DFT results

HSE06+BSE run on Br4 Cs2 Mn1 (space group I4/mmm) (remark: not the ground state) finished: E_B of the lowest-lying direct exciton = 1.376 eV, lowest bright exciton energy = 3.871 eV, refractive index at 589 nm including excitonic effects = 1.824
DFT-PBEsol run on Y2Pt3PdSn2 (space group P3m1) finished: C33 = 199.1 GPa, C44 = 51.77 GPa, isotropic Poisson ratio (VRH) = 0.325, longitudinal acoustic velocity (polycrystalline average) = 4.264 km/s, isotropic aggregate V_S = 2.173 km/s, elastic Debye temperature θ_D = 268.4 K